| formula | case | functional | remark | quadrupole interaction constant C_Q of the ⁷¹Ga nucleus [MHz] |
|---|---|---|---|---|
| a-InGaZnO4 (cooling rate 3 K/ps) | Ga atom (bonded to 4 O; 3.33 Å from the defect) at an O vacancy holding two H (charge +2; as one H on metal and a hydroxyl; the missing O was bonded to 2 In and 1 Ga; nearest metals Ga at 1.9 Å, In at 2.0 Å, In at 2.3 Å, Ga at 3.3 Å and Zn at 3.6 Å) | HSE06 on r²SCAN geometries | such values missed their lab check; a learned potential made the glass | -14.1 |